Computed values

Pd3Se2 (R32) was studied in r2SCAN, where its r2SCAN square-wire resistivity ρ (w = 8 nm, T = 300 K, any SOC correction included) equals 45.0 μΩ-cm, its electron mean free time in the Drude model at 300 K equals 16.16 fs, its phonon-limited resistivity at 77 K from the Ziman formula (r2SCAN, including any spin-orbit correction) equals 4.34 μΩ-cm, its ħω_p (r²SCAN) equals 3.42 eV, its phonon-limited TCR at 300 K (r2SCAN, including any SOC correction) equals 0.357 % per K and its resistivity anisotropy ρ_max/ρ_min (r2SCAN, with any spin-orbit correction) equals 1.02.

Ba2ZnTeO6 (#225) was studied in r2SCAN, without spin-orbit coupling, over all directions, where its electron effective mass m* equals 0.25 mₑ.

Within r2SCAN, Ni14GaSn (#123) (remark: the magnetic order is undecided) is found to have a site magnetic moment (max.) of 0.95 μ_B, a saturation magnetisation μ_0M_s of 0.53 T, a magnitude of the spin polarization at the Fermi level of 73 % and a magnetic energy difference ΔE = E_other − EFM (lowest-energy other order) of 2 meV per magnetic atom.

AlTaO4 (C2/m) (temperature: 300, mass of: Ta, mass: 92.9) was studied in Boltzmann equation in r2SCAN, with Ta's mass set to 92.9, where its κl,avg (300 K, BTE, r2SCAN, mass of one element modified) equals 18.63 W/m·K, its phonon thermal conductivity κph in the highest-κ direction at 300 K, from the Boltzmann equation with r2SCAN and a modified mass for one element equals 22.43 W/m·K, its minimum over directions of the lattice thermal conductivity κl at 300 K from r2SCAN Boltzmann transport with mass substitution on one element equals 16.31 W/m·K, its κ_lat anisotropy ratio (max/min) at 300 K from the r2SCAN phonon BTE with mass substitution on a single element equals 1.38, its direction-averaged κL at 300 K without isotope scattering (r2SCAN phonon BTE, modified atomic mass for one element) equals 18.64 W/m·K and its mean fractional linewidth ⟨Γ/ω⟩ at T = 300 K from the phonon BTE (r2SCAN, one element assigned a different mass) equals 1.31 %.

Within r2SCAN+U+rVV10, BaCoO2 (#152) is found to have a site magnetic moment (max.) of 2.37 μ_B, a saturation magnetisation μ_0M_s of 0.00 T and a magnetic energy difference ΔE = E_other − EFM (lowest-energy other order) of -76 meV per magnetic atom.

Within strained cells' levels (r2SCAN, without spin-orbit coupling), Zn5TeSe4 (#119) is found to have a valence-band deformation potential of 2.8 eV.

Mn3FeGe2 (#38) was studied in r2SCAN, where its theoretical density equals 7.30 g/cc, its E_hull (compound itself excluded from the hull) equals 81 meV atom⁻¹, its energy of cohesion equals 3.77 eV atom⁻¹ and its DOS at EF equals 0.43 per eV per atom.

Within r2SCAN, Y3AsSe2 (Immm) is found to have a formation energy from the elements of -2.00 eV atom⁻¹.

SrY2S4 (#62) was studied in r2SCAN, where its formation energy from the elements equals -2.46 eV atom⁻¹.

Y4ZrN5 (I4/mmm) was studied in r2SCAN, where its relative width of the superconducting gap distribution on the Fermi surface in r2SCAN, with any spin-orbit coupling correction equals 484 %, its clean-limit London penetration depth (r2SCAN, with any spin-orbit correction) equals 58 nm, its r2SCAN superconducting coherence length in the clean limit, including any spin-orbit correction equals 1284 nm, its electron–phonon coupling constant times mean square phonon energy (r2SCAN, including any spin–orbit correction) equals 634 meV² and its Allen-Dynes logarithmic average frequency ωln (r2SCAN, any SOC correction included) equals 32.4 meV.

Within HSEsol, Tl3AsSe4 (#62) is found to have a cell volume per atom of 29.4 Å3/atom.

Within r2SCAN+rVV10, SmSnBi(041) surface (#63) is found to have a specific surface energy of 0.99 J m-2.